We ran r²SCAN on SnTi4O10 (P-1) and found that its energy of formation is -3.00 eV per atom.